First-principles data

Calculations on the (001) surface plane of Ti-Ag-Al compound TiAg$_{2}$Al$_{5}$ [Pmma] (slab: large) with RPBE yield a RPBE ΔE$_{ads}$(*F) of 0.34 eV.